DFT results

When the reaction SiH3CH3(g) → SiH3* + CH3* (dissociative adsorption) at two neighbouring atoms of a step's edge (bare Si and bare Si) on Si(001)-(2×1):H surface with SB steps of the nonrebonded type, bare only at the reaction site (A = 4.73 nm² per surface cell) is calculated with r2SCAN+rVV10, the zero-point correction to the activation barrier (from the adsorbed state) is -0.03 eV, the zero-point correction to the transition-state energy (relative to the separated reactants) is -0.01 eV, the zero-point correction to the adsorption energy before reaction is 0.02 eV and the zero-point correction to the reaction energy (from the separated reactants to the product) is 0.04 eV. When the reaction Si2H5* → SiH2* + SiH3* (decomposition of an adsorbed fragment; the group's SiH3 moves to a surface Ge atom that is three or more bonds from its site, and its Si atom bonds to a surface Ge atom that is two bonds from its site) at the two atoms of one dimer (Ge-Si2H5 and Ge-H) on Ge-terminated Si(001)-(2×1), clean apart from the reaction site, with Ge as the top atomic layer (A = 2.36 nm² per surface cell) is calculated with r2SCAN+rVV10, the zero-point correction to the activation barrier is -0.06 eV. When the etch step (*O)2(*S)SiF + HF(g) + H2O(g) → (*O)2SiF2 + *SH + H2O(g) (HF breaking the Si-S back bond, with H2O as the proton's relay; S in place of one of the site's O neighbours) on single-silanol-terminated (101) surface of α-cristobalite SiO$_2$ with a hydroxyl density of 4.9 nm⁻² (simulation cell of 1.63 nm²) is calculated with r2SCAN+rVV10, the zero-point correction to the activation barrier (from the adsorbed state) is -0.10 eV, the zero-point correction to the transition-state energy (relative to the separated reactants) is 0.10 eV, the zero-point correction to the co-adsorption energy of both molecules before reaction is 0.19 eV and the zero-point correction to the reaction energy (from the separated reactants to the separated products) is 0.06 eV. We ran r2SCAN+rVV10 on the reaction PH2C(CH3)3(g) → PHC(CH3)3* + H* (dissociative adsorption) at the two atoms of one dimer (bare Ge and bare Ge) on otherwise H-saturated Ge(001)(2×1) (A = 2.56 nm² per surface cell) and found that its zero-point correction to the activation barrier (from the adsorbed state) is -0.11 eV, its zero-point correction to the transition-state energy (relative to the separated reactants) is -0.07 eV, its zero-point correction to the adsorption energy before reaction is 0.04 eV and its zero-point correction to the reaction energy (from the separated reactants to the product) is -0.01 eV. We ran r2SCAN+rVV10 on the reaction N-H* + SiH2(NHtBu)2 → N-SiH(NHtBu)2* + H2 (first ligand exchange) on (0001) face of β-Si$_3$N$_4$ bearing 6.0 NH$_2$ and 6.0 NH per 100 Å² (in-plane supercell area of 1.50 nm²) and found that its zero-point correction to the activation barrier (from the adsorbed state) is -0.11 eV, its zero-point correction to the transition-state energy (relative to the separated reactants) is -0.11 eV, its zero-point correction to the adsorption energy before reaction is 0.00 eV and its zero-point correction to the reaction energy (from the separated reactants to the separated products) is -0.21 eV. We ran r2SCAN+rVV10 on the etch step CF4(g) → CF3 (on 1 Ru) + F (on 3 Ru) (CF4 breaking its C-F bond) on bare Ru(0001) (1.01 nm² cell) and found that its zero-point correction to the activation barrier (from the adsorbed state) is -0.10 eV, its zero-point correction to the transition-state energy (relative to the separated reactants) is -0.09 eV, its zero-point correction to the adsorption energy before reaction is 0.01 eV and its zero-point correction to the reaction energy (from the separated reactants to the product) is -0.08 eV.